DFT results

rhombohedral Hf$_{2}$GaC(11$\bar{2}$0) surface (space group #166), 8.1 Å thick / HSE06 / DOS within ~0.2 eV of E$_{F}$ 0.376 states/eV per atom
tetragonal MgLaSn(100) surface (space group #139), 9.1 Å thick / PBEsol / DOS within ~0.2 eV of E$_{F}$ 0.753 states/eV per atom
hexagonal Sc$_{6}$Zr$_{2}$Ag(10$\bar{1}$0) surface (space group #189), 14.6 Å thick / HSE06 / DOS within ~0.2 eV of E$_{F}$ 1.102 states/eV per atom
CsCl-type CaPd(110) surface (space group #221), 9.8 Å thick / r²SCAN / DOS within ~0.2 eV of E$_{F}$ 0.392 states/eV per atom
Cr2O3, (010) film, about 8 Å thick, with Mn for the outermost Cr / PBEsol / DOS within ~0.2 eV of E$_{F}$ 0.238 states/eV per atom / maximum site-projected spin moment 3.265 Bohr magnetons
Pd2Ni2Zn3 (space group R-3m), (100) surface, 10.0 Å film / HSE06 / DOS within ~0.2 eV of E$_{F}$ 0.297 states/eV per atom
orthorhombic Zr$_{2}$O(010) surface (space group #58), 8.5 Å thick / r²SCAN / DOS within ~0.2 eV of E$_{F}$ 1.130 states/eV per atom
NiAu (space group P4/nmm), (001) surface, 13.9 Å film / r2SCAN+rVV10 / DOS within ~0.2 eV of E$_{F}$ 0.727 states/eV per atom / spin polarization P close to the Fermi level -57.24 % / maximum site-projected spin moment 0.773 Bohr magnetons